Computed values

When orthorhombic Ca4Au4AlCd (Pmmm) is calculated with MS-B86bl, the density of states within about 0.2 eV of the Fermi level is 0.505 states/eV per atom. When monoclinic ZrMo2Se4Te2 (Cm) (under biaxial strain of +1.5% in the (010) plane) is calculated with HSE06 hybrid DFT, the computed band gap is 0.00 eV. We ran r2SCAN meta-GGA on tetragonal V2PdAu (P4/mmm) (lattice parameters set to V2PdCu values) and found that its density of states within about 0.2 eV of the Fermi level is 0.868 states/eV per atom, its mean Fermi velocity is 3.481 10⁵ m/s, its shear modulus (Hill average) is 127.3 GPa, its Young's modulus (Hill average) is 338.1 GPa, its elastic constant C11 is 423.4 GPa and its elastic constant C12 is 345.9 GPa. We ran DFT (PBEsol) on tetragonal BaLaAlO4 (I4mm) and found that its hole mass (harmonic mean over directions) is 1.194 m_e. When trigonal Tl2MnF6 (P-3m1) is calculated with DFT (PBEsol), the bulk modulus is 28 GPa. When tetragonal Ir8Ni (I4/mmm) is calculated with WC, the computed band gap is 0.00 eV. When orthorhombic Rh5Pt (Cmmm) is calculated with DFT (PBEsol), the bulk modulus is 295 GPa. When tetragonal Pb2HgS2Te (I-4m2) is calculated with DFT-LDA (remark: doubtful: it includes the strain energy of another functional's geometry), the energy of formation is -0.18 eV/atom.